1. Co3Fe4 (I4/mmm, no. 139), (100) surface, 7.0-Å-thick slab: HSE theoretical energy gap 0.00 eV
2. ZnPdRhFe (F-43m, no. 216): LDA (remark: doubtful: it includes the strain energy of another functional's geometry) E_form -0.17 eV/atom
3. BeMg2Hg2Se3Te2 (Cm, no. 8): GGA-PBEsol electron effective mass m* 0.09 m0
4. CoCs3Cl5 (I4/mcm, no. 140), neutral chlorine self-interstitial, 36 atoms/cell: r²SCAN maximum atomic displacement in the host lattice 1.435 Å
5. BiPt2SbAs2 (P21, no. 4): GGA-PBEsol E_form -0.42 eV/atom
6. Al2CaO4 (P21/m, no. 11), phosphorus atom occupying an oxygen lattice site (site 2 of 4), x_P = 12.5%: B3PW91 theoretical largest eigenvalue gap in the neighborhood of the Fermi level 2.321 eV, theoretical E_LUMO − E_HOMO 0.000 eV
7. CoRh4 (C2/m, no. 12), (001) surface, 11.2-Å-thick slab: r²SCAN WF 4.85 eV
8. Mg3Ba4 (I4/mmm, no. 139), (101) surface, 12.5-Å-thick slab: v2-sregTM DOS within ~0.2 eV of EF 1.140 states/eV per atom
9. AlRu2Sc3 (P4/mmm, no. 123), (101) surface, 6.1-Å-thick slab: HSE (remark: doubtful) DOS within ~0.2 eV of EF 0.560 states/eV per atom
10. Cs2SrZn2S4 (C2/m), (010) surface, 8.1 Å film: r2SCAN+D3(BJ)-ATM E_vac − E_CBM 2.07 eV
11. AgTi2 (I4/mmm, no. 139), iron atom occupying a titanium lattice site, 1/18 substitution: r²SCAN unit-cell parameter a 2.902 Å, lattice constant c 12.05 Å, average nearest-neighbor distance at the 12-coordinate dopant site 2.846 Å, relative change in volume per atom -0.972 %
12. MnTa4 (I4/m, no. 87), (110) surface, 5.1-Å-thick slab: MGGAC WF 4.37 eV
13. SnC2O4 (C2/c), B substituting for C, 1 in 12: r2SCAN+rVV10 (remark: doubtful) substitution energy -0.80 eV
14. VIr3 (Pm-3m), W substituting for Ir, 1 in 24: HSE substitution energy 0.93 eV
15. AlGa5P2As4 (P3m1, no. 156), neutral vacancy on the phosphorus sublattice (site 1 of 2), 36 atoms/cell: r²SCAN (remark: doubtful) net spin magnetic moment per cell 0.250 Bohr magnetons, largest local spin magnetic moment μ_spin 0.027 Bohr magnetons
16. Ga2Si2O7 (P21/c, no. 14): HSE theoretical largest eigenvalue gap in the neighborhood of the Fermi level 5.816 eV, theoretical E_LUMO − E_HOMO 5.816 eV